Relaxed structures from a DFT study of the reaction Co(iPr-dad)2* → Co(iPr-dad)* + iPr-dad* on Co/Si-terminated CoSi(100) precovered with 3.8 I per nm²

They can include metastable forms and reference structures, such as a clean host or a free molecule. Learned potentials proposed many of the starting structures, and made any amorphous part.

A slab (Co64I6Si64), relaxed in rev-vdW-DF2 with the first 64 atoms held:
134
Lattice="12.4992 0 0 0 12.4992 0 0 0 30" pbc="T T F"
Co 0 2.219 6
Co 6.25 2.219 6
Co 3.125 5.344 6
Co 9.374 5.344 6
Co 0 8.469 6
Co 6.25 8.469 6
Co 3.125 11.594 6
Co 9.374 11.594 6
Si 0.983 0 6.055
Si 7.232 0 6.055
Si 4.107 3.125 6.055
Si 10.357 3.125 6.055
Si 0.983 6.25 6.055
Si 7.232 6.25 6.055
Si 4.107 9.374 6.055
Si 10.357 9.374 6.055
Si 4.687 0.58 6.874
Si 10.937 0.58 6.874
Co 2.468 1.562 6.929
Co 8.718 1.562 6.929
Si 1.562 3.704 6.874
Si 7.812 3.704 6.874
Co 5.593 4.687 6.929
Co 11.842 4.687 6.929
Si 4.687 6.829 6.874
Si 10.937 6.829 6.874
Co 2.468 7.812 6.929
Co 8.718 7.812 6.929
Si 1.562 9.954 6.874
Si 7.812 9.954 6.874
Co 5.593 10.937 6.929
Co 11.842 10.937 6.929
Co 4.687 2.468 8.21
Co 10.937 2.468 8.21
Co 1.562 5.593 8.21
Co 7.812 5.593 8.21
Co 4.687 8.718 8.21
Co 10.937 8.718 8.21
Co 1.562 11.842 8.21
Co 7.812 11.842 8.21
Si 0.58 1.562 8.264
Si 6.829 1.562 8.264
Si 3.704 4.687 8.264
Si 9.954 4.687 8.264
Si 0.58 7.812 8.264
Si 6.829 7.812 8.264
Si 3.704 10.937 8.264
Si 9.954 10.937 8.264
Co 5.344 0 9.139
Co 11.594 0 9.139
Si 3.125 0.983 9.084
Si 9.374 0.983 9.084
Co 2.219 3.125 9.139
Co 8.469 3.125 9.139
Si 0 4.107 9.084
Si 6.25 4.107 9.084
Co 5.344 6.25 9.139
Co 11.594 6.25 9.139
Si 3.125 7.232 9.084
Si 9.374 7.232 9.084
Co 2.219 9.374 9.139
Co 8.469 9.374 9.139
Si 0 10.357 9.084
Si 6.25 10.357 9.084
Co 0.011 2.213 10.42
Co 6.261 2.214 10.414
Co 3.135 5.344 10.428
Co 9.389 5.346 10.427
Co 0.022 8.472 10.415
Co 6.266 8.469 10.425
Co 3.14 11.595 10.424
Co 9.39 11.595 10.412
Si 4.106 3.117 10.488
Si 10.355 3.12 10.481
Si 0.988 6.245 10.486
Si 7.239 6.244 10.487
Si 4.118 9.372 10.491
Si 10.364 9.367 10.487
Si 0.989 12.497 10.48
Si 7.235 12.493 10.484
Si 4.7 0.56 11.318
Si 10.938 0.551 11.322
Co 2.482 1.545 11.34
Co 8.719 1.547 11.32
Si 1.572 3.687 11.328
Si 7.818 3.68 11.327
Co 5.597 4.654 11.303
Co 11.853 4.656 11.299
Si 4.699 6.812 11.305
Si 10.947 6.81 11.305
Co 2.49 7.798 11.325
Co 8.747 7.785 11.333
Si 1.573 9.931 11.33
Si 7.833 9.934 11.319
Co 5.62 10.905 11.343
Co 11.853 10.915 11.321
Co 4.719 2.493 12.6
Co 10.956 2.466 12.584
Co 1.588 5.618 12.606
Co 7.843 5.593 12.588
Co 4.756 8.733 12.614
Co 11.001 8.727 12.6
Co 1.598 11.852 12.583
Co 7.862 11.865 12.594
Si 0.57 1.505 12.791
Si 6.816 1.52 12.796
Si 3.695 4.643 12.842
Si 0.602 7.78 12.811
Si 6.855 7.771 12.813
Si 3.705 10.892 12.792
Si 9.955 10.896 12.793
Si 9.965 4.635 12.856
Si 0.061 4.056 13.45
Co 5.336 6.167 13.409
Co 11.582 6.181 13.407
Si 3.226 0.911 13.535
Si 9.458 0.916 13.539
Co 2.165 3.038 13.496
Co 8.467 2.996 13.492
Si 6.32 4.056 13.505
Si 3.238 7.162 13.471
Si 9.486 7.155 13.535
Co 2.245 9.247 13.496
Co 8.478 9.279 13.458
Si 0.105 10.298 13.536
Si 6.387 10.306 13.547
Co 5.329 12.41 13.457
Co 11.602 12.366 13.482
I 10.763 0.203 15.873
I 2.448 1.993 15.876
I 7.565 3.41 15.865
I 8.807 8.39 15.879
I 1.405 9.595 15.888
I 5.62 11.47 15.864
